First-principles data

[vdW-DF-cx] KRb3H4Po4 [Imm2]: average DOS within approximately ±0.4 eV of the Fermi level = 0.425 states/eV per atom
[HSE] Pb3HgSeTe3 [Amm2]: computed lowest direct band-gap energy E_dir = 1.062 eV
[HSE] Pb2AlNbO6 [I4/m]: elastic stiffness coefficient c44 = 117.5 GPa, ν_VRH = 0.278, polycrystalline P-wave velocity = 6.061 km s⁻¹, transverse elastic wave velocity in the polycrystal = 3.360 km s⁻¹, elastic Debye temperature θ_D = 486.8 K
[MACE-MPA-0 (machine-learned potential)] Zn2Hg2STe3 [R3m]: elastic stiffness coefficient c44 = 14.98 GPa, ν_VRH = 0.320, polycrystalline P-wave velocity = 3.176 km s⁻¹, transverse elastic wave velocity in the polycrystal = 1.635 km s⁻¹, elastic Debye temperature θ_D = 173.9 K
[r²SCAN] Y8Si5C [I-4]: ΔE_f = -0.72 eV atom⁻¹
[PET-OMAD-S (machine-learned potential)] LaAuPb [P63mc]: lowest optical-branch frequency at the BZ center (negative for an imaginary mode) = 51.54 1/cm
[HSE06+BSE] TeO2 [C2]: n_BSE(589 nm) = 2.567 [experiment: TeO2 (P41212): refractive index 2.27 (at 633 nm)]
[LDA] VSnS2Se2 [P-3m1]: magnetic moment = 0.16 μ_B/atom
[r²SCAN] Cs2Zn2AsP [C2/m]: directionally averaged hole effective mass (harmonic mean) = 0.182 m_0, max. Γ phonon freq. (computed cell) = 316.6 1/cm, enthalpy of mixing ΔH_mix from the P63/mmc end members CsZnP and CsZnAs = 1.738 meV/atom
[HSE] L12 CrPt3 [Pm-3m], +1.5% biaxial strain in the (001) plane: magnetic moment = 0.75 μ_B/atom [experiment: unstrained CrPt3 (Cu3Au type, Pm-3m): saturation moment per atom 0.545 μB (0 K, ordered state)]
[PET-OMat-S (machine-learned potential)] LaSc2Al3 [P4/mmm]: elastic stiffness coefficient c44 = 69.43 GPa, ν_VRH = 0.303
[WC] MgRhNiIn [F-43m]: lowest optical-branch frequency at the BZ center (negative for an imaginary mode) = 141.0 1/cm